HSE06 gives a single oxygen vacancy near the interface between (100)-oriented orthorhombic Hf₀.₅Zr₀.₅O₂ and the amorphous SiO₂ beneath it (5.9 Å into the orthorhombic Hf0.5Zr0.5O2 from interface 1, at a site bonded to 1 Hf + 2 Zr) (remark: one site in one model; this method missed its lab check) a vertical level above valence band of orthorhombic Hf0.5Zr0.5O2 (charge +1 to 0) of 4.98 eV, an E_relax after vertical transition (+1 → 0) of 0.90 eV, a vertical level above valence band of orthorhombic Hf0.5Zr0.5O2 (charge 0 to +1) of 3.09 eV, an E_relax after vertical transition (0 → +1) of 0.99 eV and a ΔQ between the relaxed geometries of charge states +1 and 0 of 3.0 amu^½ Å.